Computed values

Sr-Ag-In compound SrAg6In2 (space group P4/mmm, tetragonal) by r2SCAN meta-GGA => resistivity × MFP, worst axis 17.3 ×10⁻¹⁶ Ω m²
Al2 Hf3 In1 Ni1 Rh2 (space group Amm2, orthorhombic) by r2SCAN meta-GGA => resistivity × MFP, worst axis 46.1 ×10⁻¹⁶ Ω m²
titanium germanide Ti2Ge3 (space group Cmce, orthorhombic) by r2SCAN meta-GGA => resistivity × MFP, worst axis 64.5 ×10⁻¹⁶ Ω m²
La-Ag-Ga-Al compound La4Ag2GaAl (space group R-3m, rhombohedral) by r2SCAN meta-GGA => resistivity × MFP, worst axis 26.6 ×10⁻¹⁶ Ω m², transport spin polarization Pt -8 %